Calculations on the etch step (*Ge)2(*GeCl)SiCl + Cl2(g) → (*Ge)2SiCl2 + *GeCl2 (Cl2 breaking the Si-Ge dimer bond; Ge in place of three of the site's Si neighbours) on Si(100)-(2×1):Cl with one Cl on each dimer atom (1.18 nm² surface cell) with r2SCAN+rVV10 yield a length of the new Si-Cl bond in the product of 2.12 Å and a length of the new Ge-Cl bond in the product of 2.26 Å.